the gas-phase dissociative electron attachment e⁻ + YCl2(NEt2) → YCl(NEt2)⁻ (rearranged) + Cl; B2GP-PLYP-D3(BJ)//ωB97X-D3(BJ) (remark: not checked against measurements); thermochemical threshold energy at 0 K: 4.43 eV
gas-phase dissociative electron attachment e⁻ + V(NMe2)2 → V(NMe2)⁻ + NMe2; CCSD(T)//ωB97X-D3(BJ) (remark: not checked against measurements); thermochemical threshold energy at 0 K: 2.77 eV